Computed values

When the reaction Ru(C2H5)Cp(CO)2* → Ru(CH3CH)Cp(CO)2* + H* on Ru(0001) precovered with 1.9 (Cp) per nm² (lateral cell area: 1.59 nm²) is calculated with harmonic transition-state theory on r2SCAN+rVV10//rev-vdW-DF2 (remark: the same calculation in rev-vdW-DF2 missed its lab check on clean surfaces' barriers; may be too fast, as any rise to the separated fragments isn't counted), the base-10 logarithm of the forward reaction rate constant in s⁻¹ at 200 °C is 9.1, the base-10 logarithm of the forward reaction rate constant in s⁻¹ at 300 °C is 9.8, the base-10 logarithm of the forward reaction rate constant in s⁻¹ at 400 °C is 10.4 and the decadic logarithm of the reactive sticking coefficient at 300 °C in the absence of blocking by the layer is 0.0.